With r2SCAN meta-GGA, we obtain for an O_i× center in InPtTi6 [Pm-3] (32-atom cell) a greatest distance moved by any host atom of 0.162 angstrom.
Calculations on Sb substituting for S (site 2 of 5) in Hf2Sn2S5Se3 [Pm] (1 in 10) with rVV10 yield a calculated energy gap between occupied and unoccupied states of 0.000 eV.